{"compound": "Zr5Ni4Al", "space_group": "#83", "system": "Nb_Zr (4-fold site), 1-in-15 replacement", "method": "GGA-PBEsol", "energy of substitution [eV]": 0.68}
{"compound": "InVO4", "space_group": "#63", "system": "Pd_V, 1-in-6 replacement", "method": "HSE06", "energy of substitution [eV]": 11.95}
{"compound": "Rh3Co13", "space_group": "#187", "system": "Cu_Rh (site 1 of 2), 1-in-9 replacement", "method": "MACE-MPA-0 (machine-learned potential)", "energy of substitution [eV]": 0.27}
{"compound": "GaSn2Sb", "space_group": "#122", "system": "Pb_Ga, 1-in-8 replacement", "method": "r²SCAN", "energy of substitution [eV]": 0.78}
{"compound": "MgYAu2", "space_group": "#225", "system": "In_Au, 1-in-16 replacement", "method": "r²SCAN", "energy of substitution [eV]": 0.73}
{"compound": "Ni10Sn3", "space_group": "#176", "system": "In_Sn, 1-in-6 replacement", "method": "HSE06", "energy of substitution [eV]": 0.46}
{"compound": "HfTa2MoC3", "space_group": "#160", "system": "Ti_Ta (site 1 of 2), 1-in-8 replacement", "method": "HSE06", "energy of substitution [eV]": -0.54}
{"compound": "HgTl4S2", "space_group": "#2", "system": "As_S, 1-in-10 replacement", "method": "r²SCAN", "energy of substitution [eV]": 1.94}